With PET-OMAD-S (machine-learned potential), we obtain for Pd6BBi2 [#225] a formation energy per atom of -0.28 eV atom⁻¹.
With LDA, we obtain for the (100) facet of RhNiCu2 intermetallic [#119] (5.5 Å slab) a DOS within ~0.2 eV of EF of 1.514 states/eV per atom, a near-EF spin polarization of -29.37 % and a maximum site-projected spin moment of 0.439 μ_B.
Calculations on InAlS2Se [Cmc21] with MACE-MPA-0+D3(BJ) (machine-learned potential) yield a volume per atom of 22.8 Å³ per atom.
With HSE, we obtain for the (100) facet of CaPdAlSi2 (calcium palladium aluminum silicide) [#119] (6.1 Å slab) (remark: doubtful) a DOS within ~0.2 eV of EF of 0.382 states/eV per atom.
With HSE, we obtain for a Sn_{Si}[0] center (site 1 of 3) in Sn3Si3CGe5 [#8] (supercell of 36 atoms) a DOS within ~0.4 eV of EF of 0.018 states/eV per atom.
Calculations on the (10-10) facet of HfZr2Ru3 intermetallic [#164] (3.9 Å slab) with GGA-PBEsol yield a workfunction of 3.78 eV.
With optB86b-vdW, we obtain for the (10-10) facet of YPd2Sn intermetallic [#194] (11.8 Å slab) (remark: doubtful: it includes the strain energy of another functional's geometry) a surface formation energy of 1.66 J/m^2.
With GGA-PBEsol, we obtain for a V_{Ca}[0] center (next to 4 Ca and 12 Pd) in Ca3MgPd8 intermetallic [#1] (supercell of 36 atoms) a DOS within ~0.4 eV of EF of 0.534 states/eV per atom.
With MACE-MPA-0 (machine-learned potential), we obtain for HfCo6Zn5 intermetallic [#65] a formation energy per atom of -0.09 eV atom⁻¹.
Calculations on the (110) facet of K2MnHgCl6 (potassium manganese mercury chloride) [#2] (14.4 Å slab) with r²SCAN (remark: not the ground state; doubtful: the cells may differ in a second way, such as a distortion that only some of them made, so their differences needn't come from the stated change) yield a calculated band gap Eg of 2.49 eV.
With r²SCAN, we obtain for a V_{La}[0] center (next to 2 C, 1 N and 3 O) in La6CN2O3 [#12] (supercell of 36 atoms) a DOS within ~0.4 eV of EF of 0.205 states/eV per atom.
With r2SCAN-L, we obtain for SrZn intermetallic [#62] a calculated band gap Eg of 0.00 eV.
Calculations on a N_{C} center in Y6In2C (yttrium indium carbide) [#225] (1 of 4 replaced) with SevenNet-l3i5 (machine-learned potential) yield a substitutional energy of -2.10 eV.
With GGA-PBEsol, we obtain for a V_{Zn}[0] center in LuCuZnAs2 (lutetium copper zinc arsenide) [#156] (30-site supercell, all Δμ = 0 relative to the elemental phases) a defect formation enthalpy ΔHf of 0.61 eV.
Calculations on a Pb_{Ag} center in Ag2GaAl4 intermetallic [#166] (1 of 8 replaced) with r2SCAN+SOC (remark: doubtful: it includes the strain energy of another functional's geometry) yield a substitutional energy of 1.58 eV.
Calculations on Sc5S6 (scandium sulfide) [#12] with r²SCAN yield an a-axis lattice constant of 6.363 Å, a b of 11.00 Å, a unit cell dimension c of 6.349 Å, a crystallographic density Dx of 3.307 g cm⁻³, an avg. NN distance rNN of 2.582 Å and an interaxial angle β in the conventional cell of 109.5 deg.
With PET-OMat-S (machine-learned potential), we obtain for Ru4IrRh3Co6 intermetallic [#6] a bulk modulus B of 207 GPa.
With MACE-MPA-0 (machine-learned potential), we obtain for the (100) facet of V3Co7 intermetallic [#12] (12.4 Å slab) a surface formation energy of 2.66 J/m^2.
With r²SCAN, we obtain for Ta5Ru intermetallic [#123] an a-axis lattice constant of 3.221 Å, a unit cell dimension c of 9.941 Å, a crystallographic density Dx of 16.20 g cm⁻³, an avg. NN distance rNN of 2.802 Å and a minimum interatomic distance of 2.770 Å.
With rVV10, we obtain for a v_{Hf}[0] center (next to 3 S and 3 Se) in Hf2VS3Se3 [#1] (supercell of 36 atoms) an average outward displacement of the defect's nearest neighbors of 0.018 Å and a maximum displacement of a host atom from its unrelaxed position of 0.403 Å.
With r2SCAN+SOC, we obtain for ordered Zr1.75Ti0.25Co [#1] (dopant pair: middle) a DOS within ~0.4 eV of EF of 1.054 states/eV per atom.
Calculations on a neutral Pd-on-Te antisite (site 2 of 2) in La4IrPdTe2 [P2/m] (32-atom cell, from the pure elements) with r²SCAN yield a defect formation enthalpy ΔHf of 2.84 eV.
Calculations on a Pb_{Sc} center in orthorhombic perovskite ScAlO3 (1 of 8 replaced) with MACE-MPA-0 (machine-learned potential) yield a substitutional energy of 7.53 eV.
Calculations on Nb5W4 [I4/mmm] with SevenNet-l3i5 (machine-learned potential) yield a stiffness matrix element C44 of 44.58 GPa, a ν (Hill average) of 0.400, a longitudinal sound velocity vl (polycrystalline) of 4.580 km/s, a speed of sound (shear waves, polycrystal) of 1.868 km/s and an elastic-constant Debye temperature TD of 243.5 K.
Calculations on Mg5CdSSe5 [#157] with r²SCAN yield a hole effective mass (harmonic mean over directions) of 0.582 m_0, a GH of 17.56 GPa, a VRH Young's modulus of 47.36 GPa, a stiffness matrix element C11 of 77.08 GPa, a stiffness matrix element C12 of 43.08 GPa and a stiffness matrix element C13 of 36.53 GPa.
With HSE, we obtain for the (010) ordered Ga0.8Al0.2P0.6Sb0.4 surface [#8] (4.0 Å slab) a surface formation energy of 0.52 J/m^2.
With r2SCAN+rVV10, we obtain for a two-dimensional (2D) nanosheet of 2H-CdI2 (3-layer slab) a cleavage energy of 0.20 J/m^2.
Calculations on the (100) surface of Y3Sn7 [Cmmm] (8.7 Å film) with LDA yield a DOS within ~0.2 eV of EF of 0.380 states/eV per atom.
Calculations on the (001) facet of Au3CuIn intermetallic [#14] (12.5 Å slab) with r2SCAN+SOC yield a workfunction of 4.58 eV.
With r2SCAN+D3(BJ)-ATM, we obtain for the (101) facet of BaSr2Sc2O6 (barium strontium scandium oxide) [#139] (8.0 Å slab) an ionization potential of 4.62 eV.
In the lab, bulk Au3Cu (ordered L1_2, Pm-3m) shows a band gap of 0 eV (metallic, no gap). With HSE12s, we obtain for the (100) surface of Au3Cu [I4/mmm] (7.9 Å film) a calculated band gap Eg of 0.00 eV.
Calculations on CsNaHgTe2 (cesium sodium mercury telluride) [#119] with rSCAN yield a calculated largest Eg near the Fermi energy of 0.754 eV and a calculated energy gap between occupied and unoccupied states of 0.754 eV.